{"compound": "rhombohedral KLaS2 (potassium lanthanum sulfide)", "space_group": "R-3m", "method": "GGA-PBEsol", "calculated minimum vertical band gap [eV]": 2.760}
{"compound": "tetragonal ordered Sn0.25Si0.75", "space_group": "P-4m2", "method": "GW (G₀W₀@PBE)", "calculated minimum vertical band gap [eV]": 0.942}
{"compound": "TiNiGe half-Heusler", "system": "at 6 GPa", "method": "GW (G₀W₀@PBE)", "calculated minimum vertical band gap [eV]": 2.124}
{"compound": "trigonal GaBP2", "space_group": "P3m1", "method": "HSE06@PBE", "calculated minimum vertical band gap [eV]": 1.861}
{"compound": "cubic zinc sulphide", "system": "uniaxial strain ∥ [111]: +1.5%, transverse dimensions constant", "method": "GGA-PBEsol", "calculated minimum vertical band gap [eV]": 1.999, "observed": "unstrained ZnS (sphalerite, F-43m): band gap = 3.54 eV (298 K)"}
{"compound": "rhombohedral ordered InP0.75As0.25", "space_group": "R3m", "method": "HSE06", "calculated minimum vertical band gap [eV]": 1.081}
{"compound": "rhombohedral B2AsSb", "space_group": "R3m", "system": "under uniaxial strain of -3% in the [0001] direction", "method": "PBE0@PBE", "calculated minimum vertical band gap [eV]": 2.626}
{"compound": "tetragonal ordered Mg0.75Zn0.25O", "space_group": "P4/mmm", "method": "HSE06", "calculated minimum vertical band gap [eV]": 5.308}
{"compound": "AlN (aluminum nitride)", "system": "at 1.5 GPa", "method": "mBJ", "calculated minimum vertical band gap [eV]": 5.395, "observed": "AlN (adamantine, P63mc) at ambient pressure: band gap = 6.2 eV (300 K)"}
{"compound": "trigonal YScInN3", "space_group": "P3m1", "method": "B3LYP", "calculated minimum vertical band gap [eV]": 3.627}
{"compound": "NaInO2", "space_group": "R-3m", "system": "-2.25% uniaxial strain along [0001], other dimensions held", "method": "PBE+D4", "calculated minimum vertical band gap [eV]": 2.182, "observed": "unstrained NaInO2 (R-3m): band gap = 3.9 eV (powder)"}
{"compound": "rock-salt zinc oxide", "method": "SCAN", "calculated minimum vertical band gap [eV]": 2.909, "observed": "ZnO (hexagonal, P63mc): band gap = 3.35 eV"}
{"compound": "trigonal InAl2N3", "space_group": "P-3m1", "system": "fixed GaAl2N3 cell", "method": "GGA-PBE", "calculated minimum vertical band gap [eV]": 3.981}
{"compound": "rhombohedral KYSe2", "space_group": "R-3m", "system": "fixed KYS2 cell", "method": "GGA-PBEsol", "calculated minimum vertical band gap [eV]": 2.284}
{"compound": "rutile-type magnesium hydride", "method": "GW (G₀W₀@PBE)", "calculated minimum vertical band gap [eV]": 6.727}
{"compound": "InSb (indium antimonide)", "system": "at 4 GPa", "method": "GGA-PBEsol", "remark": "doubtful: the gap is so narrow that the bands may be crossed or inverted", "calculated minimum vertical band gap [eV]": 0.079, "observed": "InSb (sphalerite, F-43m) at ambient pressure: band gap = 0.17 eV (300 K, direct)"}